Calculated properties

According to r2SCAN+rVV10, the reaction C4H10O3P* + H2 → BuPO3H2 + H* at a full inhibitor layer of butylphosphonic acid (bound by BuPO3H2 + OH* → PC4H10O3* + H2O; 5.4 per nm²) on amorphous Al2O3 with 7.2 OH per nm² (1.11 nm² cell) (remark: one patch of a glass that a learned potential made; the reference surface relaxed to a lower form; the slab has a lower form) has a zero-point correction to the activation energy measured from the separated reactants of 0.10 eV.
At the r2SCAN+rVV10 level, the reaction O-H* + Si(OEt)4 → O-Si(OEt)3* + EtOH (first ligand exchange) on amorphous InGaZnO4 with an areal OH density of 6.9 groups/nm² (1.16 nm² simulation cell) (remark: one patch of a glass that a learned potential made) shows a change in the transition-state energy on including ZPE, versus separated reactants of -0.08 eV and a ΔZPE of reaction (separated reactants → separated products) of 0.01 eV.
According to r2SCAN+rVV10, the reaction Si-C + HF → Si-F + H-C of one molecule with one Si-C bond in hydrogenated amorphous silicon-carbon alloy (a-SiC:H) with 42 at.% H (model composition Si40C44H60) (one representative site: d(Si–C) = 1.95 Å, attacked Si neighbors 1 H + 3 C, leaving C neighbors 4 Si, ∠Si–C–Si = 108°, 109°, 110° from this bond) (remark: the glass is a bond-switching model; the highest of 2 saddles; a higher saddle may lie on the way) has a zero-point energy (ZPE) contribution to the transition state energy, referenced to the isolated molecule and the empty glass of -0.01 eV.
According to r2SCAN+rVV10, the reaction As-As + H2O → As-OH + H-As of one molecule with one As-As bond in As2Se3 (amorphous) (at one 2.48 Å bond picked as typical, with the attacked As bonded to 2 Se and 1 As, and the leaving As to 2 Se and 1 As at angles of 87° and 88° to the bond) (remark: a learned potential made the glass; other bonds change too) has a zero-point energy (ZPE) contribution to the transition state energy, referenced to the isolated molecule and the empty glass of -0.05 eV.
According to r2SCAN+rVV10, the reaction Si-O + H2O → Si-OH + H-O of one molecule with one Si-O bond in Na2Si2O5 (amorphous) (single site picked for low TS energy, d(Si–O) = 1.57 Å, attacked Si coordination 4 O, leaving O coordination 1 Si + 3 Na, angles to the bond at that O = 92°, 100°, 147°) (remark: a learned potential made the glass; other bonds change too; the attacked bond doesn't fully break) has a zero-point energy (ZPE) contribution to the transition state energy, referenced to the isolated molecule and the empty glass of 0.01 eV and a ΔZPE of reaction (vs. free molecule + bare glass) of 0.14 eV.
At the r2SCAN+rVV10 level, the reaction Si-N + H2O → Si-OH + H-N of one molecule with one Si-N bond in Si2N2O (amorphous) (one representative bond, d(Si–N) = 1.75 Å, forming ∠Si–N–Si = 90° and 151°, attacked Si bound to 4 N, leaving N to 3 Si) (remark: a learned potential made the glass) shows a zero-point energy (ZPE) contribution to the transition state energy, referenced to the isolated molecule and the empty glass of 0.09 eV and a ΔZPE of reaction (vs. free molecule + bare glass) of 0.16 eV.
According to r2SCAN+rVV10, the reaction B-C + H2 → B-H + H-C of one molecule with one B-C bond in amorphous SiBCN with 8% H (modelled as Si28B24N54C8H10) (at one 1.42 Å bond picked for a low product, with the attacked B bonded to 1 N and 1 C, and the leaving C to 1 B and 2 Si at angles of 117° and 125° to the bond) (remark: the glass is a bond-switching model; other bonds change too; this glass's gap and easiest reactions may be those of defects; the attacked bond doesn't fully break) has a zero-point energy (ZPE) contribution to the transition state energy, referenced to the isolated molecule and the empty glass of 0.11 eV and a ΔZPE of reaction (vs. free molecule + bare glass) of 0.30 eV.
At the r2SCAN+rVV10 level, the reaction Al-O + HF → Al-F + H-O of one molecule with one Al-O bond in Al2SiO5 (amorphous) (one representative bond, d(Al–O) = 1.75 Å, forming ∠Al–O–Al = 93° and 146°, attacked Al bound to 4 O, leaving O to 3 Al) (remark: a learned potential made the glass; other bonds change too; rough, as the saddle's unstable mode wasn't resolved; a higher saddle may lie on the way) shows a zero-point energy (ZPE) contribution to the transition state energy, referenced to the isolated molecule and the empty glass of 0.02 eV.
According to r2SCAN+rVV10, the reaction N-H* + RuCp2 → N-Ru(C5H5)* + CpH (RuCp2 = bis(cyclopentadienyl)ruthenium) on a-Si3N4 surface bearing 4.3 NH2 groups and 4.3 NH groups per nm² (1.16 nm² periodic slab model) (remark: one patch of a glass that a learned potential made; the slab has a lower form) has a zero-point correction to the activation energy measured from the separated reactants of -0.10 eV.
According to r2SCAN+rVV10, the reaction Si-O + H2O → Si-OH + H-O of one molecule with one Si-O bond in amorphous SiO2 of ordinary density, built by bond switching (at one 1.62 Å bond picked as typical, with the attacked Si bonded to 4 O, and the leaving O to 2 Si at an angle of 157° to the bond) (remark: the glass is a bond-switching model; rough, as the saddle's unstable mode wasn't resolved) has a zero-point energy (ZPE) contribution to the transition state energy, referenced to the isolated molecule and the empty glass of 0.05 eV.
At the r2SCAN+rVV10 level, the reaction Si-Si + HF → Si-F + H-Si of one molecule with one Si-Si bond in silicon-rich hydrogenated amorphous silicon nitride (SiN:H) with 13% H (modelled as Si52N56H16) (at one 2.56 Å bond picked for a low transition state, with the attacked Si bonded to 1 H, 2 N and 1 Si, and the leaving Si to 1 N and 3 Si at angles of 89°, 118° and 126° to the bond) (remark: the glass is a bond-switching model; other bonds change too; the highest of 4 saddles; a higher saddle may lie on the way) shows a zero-point energy (ZPE) contribution to the transition state energy, referenced to the isolated molecule and the empty glass of -0.06 eV.
According to r2SCAN+rVV10, the reaction Si-OH + HF → Si-F + H2O of one molecule with one Si-OH bond in amorphous SiO2 with one OH group to six Si (modelled as Si36O75H6) (at one 1.62 Å bond picked for a low transition state, with the attacked Si bonded to 4 O, and the leaving O to 1 H and 1 Si at an angle of 122° to the bond) (remark: the glass is a bond-switching model; the highest of 2 saddles; counted from a lower form of the glass) has a zero-point energy (ZPE) contribution to the transition state energy, referenced to the isolated molecule and the empty glass of 0.07 eV.